TaGeSi [I4mm] by the RPA on formation and cohesion (on r²SCAN's orbitals) => formation energy by the RPA -0.25 eV per atom, cohesive energy by the RPA 5.72 eV per atom
MgHg<sub>2</sub> intermetallic [P6<sub>2</sub>22] by the RPA on formation and cohesion (on r²SCAN's orbitals) => formation energy by the RPA -0.15 eV per atom, cohesive energy by the RPA 0.88 eV per atom [lab value: MgHg2 (I4/mmm): formation enthalpy = -60.5 kJ/mol (298 K, Knudsen effusion mass spectrometry)]
lithium magnesium indium silicide (LiMg<sub>4</sub>InSi) [P4/mmm] by the RPA on formation and cohesion (on r²SCAN's orbitals) (remark: from fcc In) => formation energy by the RPA -0.15 eV per atom
ZrNbCN [P4/nmm] by the RPA on formation and cohesion (on r²SCAN's orbitals) (remark: from hcp Zr) => formation energy by the RPA -1.25 eV per atom